First-principles data

rev-vdW-DF2 predicts that the band of the torsion of OH bonded to Si (2 modes per cell) at the reacting site before the step Zr-O-H* + HfCl4 → Zr-O-HfCl3* + HCl (earlier: ZrCl4 binds at O-H and loses Cl as HCl, then H2O replaces the grafted group's Cl with OH, releasing HCl (three times)) on α-cristobalite SiO2(101) with 4.9 single silanols per nm² (1.6 nm² cell) (remark: such values missed their lab check in r2SCAN+rVV10) has a harmonic wavenumber (intensity-weighted mean) of 804 cm-1.